DFT results

| Compound | System | Functional | Remark | Result |
|---|---|---|---|---|
| gaseous WO2(OEt)2 | name: diethoxodioxotungsten | ωB97M-V//ωB97X-D3(BJ) | not checked against measurements | ionization energy without geometry relaxation 10.46 eV; AIE 9.84 eV; adiabatic electron affinity 0.97 eV; VDE of the anion 2.24 eV |
| gaseous CCl2BrI | name: bromodichloroiodomethane | CCSD(T)//ωB97X-D3(BJ) | - | ionization energy without geometry relaxation 9.75 eV |
| gaseous GaMe2(OSiH3) | name: dimethyl(siloxo)gallium | r²SCAN-D4//ωB97X-D3(BJ) | not checked against measurements | ionization energy without geometry relaxation 9.33 eV; AIE 8.88 eV; adiabatic electron affinity 0.40 eV; VDE of the anion 1.40 eV |
| gaseous InEt3 | name: triethylindium | ωB97M-V//ωB97X-D3(BJ) | not checked against measurements | ionization energy without geometry relaxation 8.37 eV; AIE 7.43 eV; adiabatic electron affinity 0.32 eV; VDE of the anion 1.05 eV |
| gaseous B(allyl)Me2 | name: (allyl)dimethylborane | B2GP-PLYP-D3(BJ)//ωB97X-D3(BJ) | not checked against measurements | ionization energy without geometry relaxation 9.23 eV; AIE 8.60 eV |
| gaseous SnFCl | name: chlorofluorotin | r²SCAN-D4//ωB97X-D3(BJ) | not checked against measurements | ionization energy without geometry relaxation 10.46 eV; AIE 10.29 eV; vertical first electron affinity 1.22 eV; adiabatic electron affinity 1.42 eV; VDE of the anion 1.54 eV |
| gaseous SiHF2I | name: difluoroiodosilane | ωB97M-V//ωB97X-D3(BJ) | - | ionization energy without geometry relaxation 10.36 eV; AIE 9.94 eV |
| gaseous AlBr3 | name: aluminium tribromide | CCSD(T)//ωB97X-D3(BJ) | - | ionization energy without geometry relaxation 10.95 eV; AIE 10.55 eV |
| gaseous TiH | name: titanium monohydride | PBE0-D3(BJ)//ωB97X-D3(BJ) | not checked against measurements | ionization energy without geometry relaxation 6.71 eV; AIE 6.70 eV; vertical first electron affinity 0.55 eV; adiabatic electron affinity 0.57 eV; VDE of the anion 0.60 eV |
| gaseous Co(CO)2(NO)(NCMe) | name: (acetonitrile)dicarbonyl(nitrosyl)cobalt | B2GP-PLYP-D3(BJ)//ωB97X-D3(BJ) | not checked against measurements | ionization energy without geometry relaxation 7.71 eV; AIE 6.49 eV |
| gaseous Re(NMe2) | name: (dimethylamido)rhenium | B2GP-PLYP-D3(BJ)//ωB97X-D3(BJ) | not checked against measurements | ionization energy without geometry relaxation 6.79 eV; vertical first electron affinity 0.37 eV; adiabatic electron affinity 0.57 eV |
| gaseous Ti(iPr)Cl3 | name: trichloro(isopropyl)titanium | B2GP-PLYP-D3(BJ)//ωB97X-D3(BJ) | not checked against measurements | ionization energy without geometry relaxation 9.49 eV; AIE 8.75 eV; vertical first electron affinity 1.49 eV; adiabatic electron affinity 2.01 eV; VDE of the anion 2.38 eV |
| gaseous SiMe3(OiPr) | name: isopropoxytrimethylsilane | B2GP-PLYP-D3(BJ)//ωB97X-D3(BJ) | not checked against measurements | ionization energy without geometry relaxation 9.68 eV; AIE 9.04 eV |
| gaseous TiF3 | name: titanium trifluoride | PBE0-D3(BJ)//ωB97X-D3(BJ) | - | ionization energy without geometry relaxation 9.79 eV |
| gaseous Mo(NtBu)H | name: (tert-butylimido)hydridomolybdenum | CCSD(T)//ωB97X-D3(BJ) | not checked against measurements; spin-contaminated | ionization energy without geometry relaxation 7.49 eV; vertical first electron affinity 0.84 eV |
| gaseous AuMe(C2H4) | name: (ethylene)(methyl)gold | r²SCAN-D4//ωB97X-D3(BJ) | not checked against measurements | ionization energy without geometry relaxation 8.75 eV; AIE 8.54 eV; adiabatic electron affinity 0.23 eV; VDE of the anion 1.37 eV |
| gaseous Sc(vinyl)Cl2 | name: dichloro(vinyl)scandium | ωB97M-V//ωB97X-D3(BJ) | not checked against measurements | ionization energy without geometry relaxation 10.34 eV; first adiabatic ionization energy (cation relaxes to a rearranged structure) 9.10 eV; vertical first electron affinity 0.84 eV; AEA (anion rearranges) 1.28 eV; vertical detachment energy of the isomerized anion 1.69 eV |
| gaseous Si(iBu)Cl2 | name: dichloro(isobutyl)silicon | r²SCAN-D4//ωB97X-D3(BJ) | not checked against measurements | ionization energy without geometry relaxation 8.11 eV; AIE 7.01 eV; vertical first electron affinity 1.10 eV; VDE of the anion 2.69 eV |
| gaseous AsF3 | name: arsenic trifluoride | CCSD(T)//ωB97X-D3(BJ) | - | ionization energy without geometry relaxation 12.87 eV |
| gaseous ReF2 | name: rhenium difluoride | ωB97M-V//ωB97X-D3(BJ) | not checked against measurements | ionization energy without geometry relaxation 9.89 eV; AIE 9.08 eV; vertical first electron affinity 2.05 eV; adiabatic electron affinity 2.09 eV; VDE of the anion 2.17 eV |
| gaseous Se(tBu)Cl | name: (tert-butyl)chloroselenium | r²SCAN-D4//ωB97X-D3(BJ) | not checked against measurements | ionization energy without geometry relaxation 8.32 eV; AIE 8.21 eV; adiabatic electron affinity 1.57 eV; VDE of the anion 2.84 eV |
| gaseous GaMe2(SMe) | name: (methanethiolato)dimethylgallium | B2GP-PLYP-D3(BJ)//ωB97X-D3(BJ) | not checked against measurements | ionization energy without geometry relaxation 8.80 eV; AIE 8.33 eV; adiabatic electron affinity 0.10 eV; VDE of the anion 1.03 eV |
| gaseous pyrazine | - | r²SCAN-D4//ωB97X-D3(BJ) | this method's mean absolute error is over its lab check's limit | ionization energy without geometry relaxation 9.18 eV |
| gaseous MoBr2(CO)2 | name: dibromodicarbonylmolybdenum | PBE0-D3(BJ)//ωB97X-D3(BJ) | not checked against measurements | ionization energy without geometry relaxation 8.55 eV; AIE 8.35 eV; vertical first electron affinity 2.50 eV; adiabatic electron affinity 2.91 eV; VDE of the anion 3.23 eV |